When a silicon-site vacancy (VSi) in 4H-SiC [P63mc, No. 186] (at the h site of Si, total magnetic moment 2 μ_B for q = 0 and 3 μ_B for q = -1, metastable configuration for q = 0) is calculated with DD-r²SCAN (remark: may be a broken-symmetry spin state), the configuration-coordinate difference ΔQ between the q = 0 and q = -1 equilibrium geometries is 0.65 amu^½ Å and the maximum ionic displacement between the 0 and -1 charge states is 0.06 Å. We ran HISS on hydrogen in an interstitial position next to a substitutional carbon impurity at the silicon site (H_i–C_Si) in β-Si3N4 (overall spin moment 1 μB when the defect charge is 0, 0 μB when it is -1, metastable arrangement when it is -1) (remark: one charge is never the lowest (negative U); it has rearranged away from the named sites) and found that its configuration-coordinate difference ΔQ between the q = 0 and q = -1 equilibrium geometries is 1.43 amu^½ Å and its maximum ionic displacement between the 0 and -1 charge states is 0.35 Å. When hydrogen in an interstitial position next to a substitutional silver dopant (H_i–Ag_Si) in diamond cubic Si [Fd-3m, No. 227] (spin-polarized, total moment 1 μB at charge state -1 and 0 μB at charge state -2) is calculated with HISS (remark: this level is far from its measurements), the configuration-coordinate difference ΔQ between the q = -1 and q = -2 equilibrium geometries is 1.72 amu^½ Å and the maximum ionic displacement between the -1 and -2 charge states is 0.13 Å. We ran DD-r²SCAN on a substitutional sulfur impurity at the oxygen site (SO) in monoclinic HfO2 [P21/c, No. 14] (on O bonded to 3 Hf at 2.08 Å on average, magnetization 0 μB per cell at charge +4 and 1 μB per cell at charge +3, not the lowest-energy form at charge +3) (remark: it has rearranged away from the named sites; the same atoms are lower as another defect; one charge is never the lowest (negative U)) and found that its configuration-coordinate difference ΔQ between the q = +4 and q = +3 equilibrium geometries is 5.48 amu^½ Å and its maximum ionic displacement between the +4 and +3 charge states is 0.59 Å. When iron in an interstitial position (Fe_i) in α-quartz SiO2 [P3221, No. 154] (overall spin moment 3 μB when the defect charge is +1, 4 μB when it is 0, metastable arrangement when it is 0) is calculated with r²SCAN, the configuration-coordinate difference ΔQ between the q = +1 and q = 0 equilibrium geometries is 5.19 amu^½ Å and the maximum ionic displacement between the +1 and 0 charge states is 0.55 Å.